First-principles data

Within r2SCAN with HSE06 band edges, N on O's site in MgO2 (Pa-3) (in equilibrium with the phases into which the crystal would decompose) is found to have an E_f(q = +1, EF = E_VBM) of 2.77 eV, an E_f(q = 0, EF = E_VBM) of 4.28 eV and an E_f(q = -1, EF = E_VBM) of 7.16 eV.